DFT results

perovskite CrO3Tl | r2SCAN+U | shear modulus: 90.0 GPa | Young's modulus: 234 GPa | Poisson ratio: 0.30 | density: 9.11 g/cm³ | hydrostatic bulk modulus: 195 GPa | universal anisotropy index: 0.04
Ga3Ge2PtY3 (P-62m) | r2SCAN | shear modulus: 36.0 GPa | Young's modulus: 95.3 GPa | Poisson ratio: 0.32 | density: 7.59 g/cm³ | hydrostatic bulk modulus: 89.6 GPa | universal anisotropy index: 3.4
NPtSr (P4/mmm) | r2SCAN | shear modulus: 50.2 GPa | Young's modulus: 129 GPa | Poisson ratio: 0.29 | density: 8.64 g/cm³ | hydrostatic bulk modulus: 83.0 GPa | universal anisotropy index: 4.2
KCdZn2(BO3)2F (P-31c) | r2SCAN | shear modulus: 33.8 GPa | Young's modulus: 90.0 GPa | Poisson ratio: 0.33 | density: 4.21 g/cm³ | hydrostatic bulk modulus: 81.6 GPa | universal anisotropy index: 1.4
RbICl6 (C2/c) | r2SCAN+rVV10 | shear modulus: 8.4 GPa | Young's modulus: 21.2 GPa | Poisson ratio: 0.27 | density: 3.13 g/cm³ | hydrostatic bulk modulus: 15.1 GPa | universal anisotropy index: 0.21
CaLi2O7Ta2 (I4/mmm) | r2SCAN | shear modulus: 85.8 GPa | Young's modulus: 209 GPa | Poisson ratio: 0.22 | density: 6.27 g/cm³ | hydrostatic bulk modulus: 100 GPa | universal anisotropy index: 1.4
GaN2SY4 (P-6m2) | r2SCAN | shear modulus: 66.8 GPa | Young's modulus: 166 GPa | Poisson ratio: 0.25 | density: 5.35 g/cm³ | hydrostatic bulk modulus: 109 GPa | universal anisotropy index: 0.04
Ca2Mg3Pt2In (Cm) | r2SCAN | shear modulus: 27.1 GPa | Young's modulus: 70.2 GPa | Poisson ratio: 0.30 | density: 6.05 g/cm³ | hydrostatic bulk modulus: 56.6 GPa | universal anisotropy index: 0.52
Ba2LuNbO6 (Fm-3m) | r2SCAN | shear modulus: 93.8 GPa | Young's modulus: 234 GPa | Poisson ratio: 0.25 | density: 7.19 g/cm³ | hydrostatic bulk modulus: 154 GPa | universal anisotropy index: 0.12
LaMg2SiSn (I4mm) | r2SCAN | shear modulus: 31.7 GPa | Young's modulus: 81.0 GPa | Poisson ratio: 0.28 | density: 4.60 g/cm³ | hydrostatic bulk modulus: 60.3 GPa | universal anisotropy index: 0.22
Ca4InSn2 (R-3m) | r2SCAN | shear modulus: 21.7 GPa | Young's modulus: 53.8 GPa | Poisson ratio: 0.24 | density: 3.88 g/cm³ | hydrostatic bulk modulus: 34.6 GPa | universal anisotropy index: 0.17
As2PtSr (Cmcm) | r2SCAN | shear modulus: 33.0 GPa | Young's modulus: 87.7 GPa | Poisson ratio: 0.33 | density: 8.13 g/cm³ | hydrostatic bulk modulus: 84.6 GPa | universal anisotropy index: 0.29
SrY3S4 (Cmmm) | r2SCAN | shear modulus: 52.3 GPa | Young's modulus: 130 GPa | Poisson ratio: 0.25 | density: 4.48 g/cm³ | hydrostatic bulk modulus: 86.0 GPa | universal anisotropy index: 1.3
VCo3 (Pm-3m) | r2SCAN | shear modulus: 114 GPa | Young's modulus: 293 GPa | Poisson ratio: 0.28 | density: 8.73 g/cm³ | hydrostatic bulk modulus: 223 GPa | universal anisotropy index: 2.1
S8Sc5Y3 (R-3m) | r2SCAN | shear modulus: 53.0 GPa | Young's modulus: 136 GPa | Poisson ratio: 0.28 | density: 4.09 g/cm³ | hydrostatic bulk modulus: 103 GPa | universal anisotropy index: 2.0
CoLaSi (P4/nmm) | r2SCAN+rVV10 | shear modulus: 35.7 GPa | Young's modulus: 88.7 GPa | Poisson ratio: 0.24 | density: 6.35 g/cm³ | hydrostatic bulk modulus: 51.7 GPa | universal anisotropy index: 2.5
GeRuTm (Pnma) | r2SCAN | shear modulus: 52.9 GPa | Young's modulus: 141 GPa | Poisson ratio: 0.33 | density: 10.5 g/cm³ | hydrostatic bulk modulus: 140 GPa | universal anisotropy index: 0.33
(C4H10N2)(C6H6O2) (P-1) | r2SCAN+rVV10 | shear modulus: 7.0 GPa | Young's modulus: 18.5 GPa | Poisson ratio: 0.31 | density: 1.38 g/cm³ | hydrostatic bulk modulus: 13.8 GPa | universal anisotropy index: 6.6
Li2FeSiO4 (Pnma) | r2SCAN+U | shear modulus: 46.1 GPa | Young's modulus: 118 GPa | Poisson ratio: 0.28 | density: 3.21 g/cm³ | hydrostatic bulk modulus: 79.7 GPa | universal anisotropy index: 0.59
Al2PtSr (Cmcm) | r2SCAN | shear modulus: 39.0 GPa | Young's modulus: 97.5 GPa | Poisson ratio: 0.25 | density: 6.26 g/cm³ | hydrostatic bulk modulus: 61.8 GPa | universal anisotropy index: 0.79
CMnMoSi2Y2 (Cm) | r2SCAN | shear modulus: 71.6 GPa | Young's modulus: 179 GPa | Poisson ratio: 0.25 | density: 5.55 g/cm³ | hydrostatic bulk modulus: 117 GPa | universal anisotropy index: 0.67
O6RhSbSn (P42nm) | r2SCAN | shear modulus: 99.0 GPa | Young's modulus: 259 GPa | Poisson ratio: 0.31 | density: 7.07 g/cm³ | hydrostatic bulk modulus: 219 GPa | universal anisotropy index: 2.5
CaLaZn2 (Fm-3m) | r2SCAN | shear modulus: 26.9 GPa | Young's modulus: 67.3 GPa | Poisson ratio: 0.25 | density: 5.06 g/cm³ | hydrostatic bulk modulus: 44.8 GPa | universal anisotropy index: 0.25
AuMg6Sn (P4/mmm) | r2SCAN | shear modulus: 26.9 GPa | Young's modulus: 69.3 GPa | Poisson ratio: 0.29 | density: 4.68 g/cm³ | hydrostatic bulk modulus: 54.7 GPa | universal anisotropy index: 0.06